First-principles data

| Compound | Space group | System | Method | Remark | Surface energy γ [J/m2] |
|---|---|---|---|---|---|
| B11 TiAg(101) | - | film 5.4 angstroms in thickness | PBEsol | - | 1.8 |
| SrAuAg2(11-20) | R3m, No. 160 | film 4.7 angstroms in thickness | PBEsol | - | 0.8 |
| In2S(10-10) | P31m, No. 157 | film 22.8 angstroms in thickness | r²SCAN | - | 0.3 |
| CdHgZn3Te5 | Cm | (010) surface, 8.8 Å film | r2SCAN+D3(BJ)+SOC | doubtful: it includes the strain energy of another functional's geometry | 0.4 |
| ordered CaMg1.5Zn0.5(10-10) | P6_3/mmc, No. 194 | film 10.6 angstroms in thickness | HSE06 | doubtful: it includes the strain energy of another functional's geometry | 0.7 |
| Co4Ni8Cu(100) | C2/m, No. 12 | film 11.6 angstroms in thickness | EAM (force field) | - | 2.2 |
| V3B2 | P4/mbm | (101) surface, 7.9 Å film | r²SCAN | - | 4.0 |
| PtAgCu2(110) | P4/mmm, No. 123 | film 7.9 angstroms in thickness | PET-OMat-S (machine-learned potential) | - | 1.4 |
| Sc5ZrN6 | C2/m | (010) surface, 9.5 Å film | LDA | doubtful: it includes the strain energy of another functional's geometry | 3.0 |
| ordered Mg0.8Zn0.2Y(101) | P4/mmm, No. 123 | film 10.8 angstroms in thickness | PBEsol | - | 1.1 |
| Ni7Zn3(100) | C2/m, No. 12 | film 12.4 angstroms in thickness | HSE06 | doubtful: it includes the strain energy of another functional's geometry | 1.3 |
| Cu2SiTe3 | Imm2 | (100) surface, 4.2 Å film | vdW-DF3-opt1 | doubtful: it includes the strain energy of another functional's geometry | 0.4 |
| TaPtAl(110) | F-43m, No. 216 | film 10.6 angstroms in thickness | r²SCAN | - | 2.6 |
| MgIr2Zn6(11-20) | R-3m, No. 166 | film 3.6 angstroms in thickness | PBEsol | - | 1.3 |
| SrNi2Ga2(100) | I4/mmm, No. 139 | film 12.4 angstroms in thickness | r²SCAN | - | 1.1 |
| Rb2PdN2O4Cl2(001) | Cmce, No. 64 | film 11.6 angstroms in thickness | HSE06 | - | 0.0 |
| Ba2GaAsP | Pmmn | (100) surface, 6.4 Å film | SevenNet-0 (machine-learned potential) | - | 0.4 |
| Zr2TiN(10-10) | P6_3/mmc, No. 194 | film 11.0 angstroms in thickness | PET-OMat-S (machine-learned potential) | - | 1.7 |
| Ta5Mo4(110) | I4/mmm, No. 139 | film 6.8 angstroms in thickness | PBEsol | - | 2.9 |
| Sc5RhGa4(110) | P4/mmm, No. 123 | film 4.7 angstroms in thickness | MACE-MPA-0 (machine-learned potential) | - | 1.2 |
| CsSnBi(10-10) | P6_3mc, No. 186 | film 15.8 angstroms in thickness | PBEsol+D3(BJ) | doubtful: it includes the strain energy of another functional's geometry | 0.6 |
| AgCu6(110) | Immm, No. 71 | film 6.3 angstroms in thickness | PET-OMAD-S (machine-learned potential) | - | 1.5 |
| TlPS3(110) | Immm, No. 71 | film 20.5 angstroms in thickness | optB88-vdW | doubtful: it includes the strain energy of another functional's geometry | 0.2 |
| Ta3Cu2Al3 | P3m1 | (11-20) surface, 8.7 Å film | PET-OMAD-S (machine-learned potential) | - | 1.7 |